{"formula": "Nb2O4(TeO3)", "sg": "C2", "case": "scheme: MBD-FI, parts: layers", "xc": "HSE06+TS (on r2SCAN+D4's structures)", "HSE06 exfoliation energy E_exf with TS dispersion correction [meV/Å^2]": 56.8}